Calculated properties

Within rev-vdW-DF2//r2SCAN+rVV10, the reaction H* + H* → H2(g) (recombinative desorption) at neighbouring atoms of two dimers in one row (Si-H and Si-H) on otherwise clean Si(001)-2×1 with an in-plane strain of −3.0% (periodic surface cell, 2.22 nm²) (remark: r2SCAN+rVV10 missed its lab check on barriers; a state with two lone dangling bonds may have a lower, spin-polarized form) is found to have a forward activation energy of 1.63 eV and a reverse barrier from the adsorbed products of 0.36 eV. Within RPBE//r2SCAN+rVV10, the reaction GeH2(g) + H* → GeH3* (insertion in a surface bond) at a surface Ge atom next to Si on H-terminated Si(001)-(2×1) (periodic surface cell, 2.36 nm²) (remark: not checked against measurements) is found to have an Ea (relative to the adsorbed state) of 0.00 eV, a relative energy of the transition state (zero = separated reactants) of -0.39 eV and a reverse activation barrier Ea(rev) of 1.39 eV. Within rev-vdW-DF2//r2SCAN+rVV10, the reaction Ta(NMe2)5 → C10H29N5Ta* + H* (by C-H scission; Ta(NMe2)5 = pentakis(dimethylamido)tantalum) on clean (111) surface of copper (simulation cell cross-section 0.88 nm²) (remark: r2SCAN+rVV10 missed its lab check on barriers; crowded by its periodic images) is found to have an activation energy Ea referenced to the adsorbed state of 0.69 eV and a ΔETS (vs. separated reactants) of -0.34 eV. The reaction O-H* + (O)2Hf(NMe2)2* → (O)3Hf(NMe2)* + HNMe2 (later ligand exchange; following O-H* + Hf(NMe2)4 → O-Hf(NMe2)3* + HNMe2 and then O-H* + O-Hf(NMe2)3* → (O)2Hf(NMe2)2* + HNMe2; the grafted Hf is bonded to three O of the surface) on hydroxylated monoclinic-phase HfO2 (001), bridging OH site density 7.6 per nm² (periodic surface cell, 1.06 nm²) was studied in r2SCAN+rVV10 (remark: this method missed its lab check on barriers; may be largely strain), where its forward activation energy equals 0.80 eV, its reverse barrier from the adsorbed products equals 1.15 eV and its energetic span δE, max(Ej − Ei) with state j after state i, desorption included equals 1.21 eV. Within RPBE//r2SCAN+rVV10, the ligand transfer F* + AlCl2(CH3) → Cl* + AlFCl(CH3), which hands Cl to a top Ga atom (originally bonded to 3 F and 2 O) on β-Ga2O3(010) slab with a fluorinated surface holding 11.6 F per nm² (1.37 nm^2 surface supercell) (remark: r2SCAN+rVV10 missed its lab check on barriers; a higher saddle may lie on the way; a lower path may exist; the surface is metastable, as it has a lower form) is found to have an activation energy Ea, referenced to the adsorbed state of 1.04 eV, an apparent activation barrier relative to the separated reactants of -0.08 eV, a reverse barrier from the adsorbed products of 0.61 eV and a highest overall barrier between any state and a later state, with the desorption step counted of 1.04 eV. The reaction Ga(CH3)3(g) + H* → Ga(CH3)2* + CH4(g) (exchange with a surface group; the molecule's C atom bonds to the surface group's H atom, and the rest of the molecule stays on the surface) at a surface N adatom on N-adatom 2×2 surface of AlN(0001), covered with H (periodic surface cell, 1.00 nm²) was studied in r2SCAN+rVV10 (remark: not checked against measurements; a higher saddle may lie on the way), where its Ea (relative to the adsorbed state) equals 1.53 eV, its relative energy of the transition state (zero = separated reactants) equals 0.48 eV and its reverse barrier from the adsorbed products equals 1.68 eV. The reaction O-H* + SiPh(OMe)3 → O-SiPh(OMe)2* + MeOH (first ligand exchange) on amorphous SiO2 with 4.1 OH/nm² (periodic surface cell, 1.45 nm²) was studied in ωB97M-V//r2SCAN+rVV10 (remark: r2SCAN+rVV10 missed its lab check on barriers; one patch of a glass that a learned potential made), where its Ea (relative to the adsorbed state) equals 1.36 eV, its relative energy of the transition state (zero = separated reactants) equals -0.17 eV, its reverse barrier from the adsorbed products equals 1.24 eV and its energetic span δE, max(Ej − Ei) with state j after state i, desorption included equals 1.36 eV. Within rev-vdW-DF2//r2SCAN+rVV10, the reaction S (adatom) + Si (top layer) → S (top layer) + Si (adatom) (an adatom's exchange into the top layer) on biaxially strained (−1.5%) clean Si(001)-(2×1) (periodic surface cell, 2.29 nm²) (remark: not checked against measurements; a bare dimer is flat rather than buckled in some state) is found to have a forward activation energy of 1.33 eV, a reverse activation barrier Ea(rev) of 0.67 eV and a maximum uphill energy along the reaction pathway, from any state to any later one of 1.66 eV. The etch step (*N)Si(OH)3 + HCOOH(g) → *NH + Si(OCHO)(OH)3(g) (HCOOH breaking the last Si-N back bond; once the site has reacted with 2 H2O) on β-Si3N4(0001) with 6.0 × 10^14 cm⁻² NH2 and 6.0 × 10^14 cm⁻² NH (1.50 nm^2 surface supercell) was studied in HSE06-D3(BJ)//r2SCAN+rVV10 (remark: r2SCAN+rVV10 missed its lab check on barriers), where its activation energy Ea, referenced to the adsorbed state equals 1.74 eV, its apparent activation barrier relative to the separated reactants equals 0.84 eV and its reverse barrier from the adsorbed products equals 1.98 eV. Within ωB97M-V//r2SCAN+rVV10, the reaction O-H* + WF6 → O-WF5* + HF (first ligand exchange) on amorphous InGaZnO4 with 6.9 OH/nm² (periodic surface cell, 1.16 nm²) (remark: r2SCAN+rVV10 missed its lab check on barriers; a lower path may exist; one patch of a glass that a learned potential made; other bonds change too) is found to have an Ea (relative to the adsorbed state) of 0.45 eV, a relative energy of the transition state (zero = separated reactants) of -1.34 eV, a reverse barrier from the adsorbed products of 0.35 eV and an energetic span δE, max(Ej − Ei) with state j after state i, desorption included of 0.88 eV. The reaction Mo(CO)6 → Mo(CO)5* + CO* on clean (111) surface of platinum (simulation cell cross-section 1.07 nm²) was studied in RPBE//r2SCAN+rVV10 (remark: r2SCAN+rVV10 missed its lab check on barriers; a lower, reacted state exists; its electronic state is in doubt), where its activation energy Ea referenced to the adsorbed state equals 0.08 eV. Within ωB97M-V//r2SCAN+rVV10, the reaction O-H* + MoO2Cl2 → O-MoO2Cl* + HCl (first ligand exchange) on hydroxylated (0001) surface of hexagonal La2O3 with 10.0 OH groups per nm² (periodic surface cell, 1.20 nm²) (remark: r2SCAN+rVV10 missed its lab check on barriers; a higher saddle may lie on the way; a lower path may exist; the saddle covers only a later part of the step; the saddle may be that of another motion) is found to have a barrier height with respect to the start of the path of 1.42 eV, a relative energy of the transition state (zero = separated reactants) of -1.67 eV, an Eb,rev from an intermediate state of 0.09 eV and an energetic span δE, max(Ej − Ei) with state j after state i, desorption included of 1.67 eV.